Computed values

compound, system, theory, minimum Pd–Nb separation [angstrom], deformation energy of the sheet [eV]
one Pd atom on free-standing monolayer 1H-MoS2 with Nb in place of one Mo, at the transition state for passing through, r2SCAN+rVV10, 3.01, 6.56